Simulation summary

Within HSE06 on r2SCAN geometries, an In atom (neighbours O at 2.10, 2.17, 2.20, 2.20 and 2.48 Å; nearest metal Ga at 2.93 Å; 1.89 Å from the defect) at an O vacancy (charge +1; the missing O was bonded to 2 In and 1 Ga; nearest metals Ga at 1.7 Å, In at 1.9 Å, In at 2.4 Å, Zn at 3.2 Å and Zn at 3.3 Å) in amorphous InGaZnO4 (cooled at 3 K/ps) (remark: not checked against measurements; a learned potential made the glass; this method's Ga and In couplings were 30 to 70% too small in two measured radicals; the isotropic part lacks core polarization; this form is never the stable one in HSE06) is found to have a ¹¹⁵In Fermi contact hyperfine coupling of 1141 MHz, a principal hyperfine parameter Aii of ¹¹⁵In (smallest in magnitude) of 1078 MHz, a principal ¹¹⁵In hyperfine coupling constant of intermediate magnitude of 1081 MHz and a largest-magnitude eigenvalue of the In-115 hyperfine matrix of 1263 MHz.